Calculated properties

Sr3NF3 (space group Pm-3m)
functional: optPBE-vdW
formation enthalpy: -2.88 eV per atom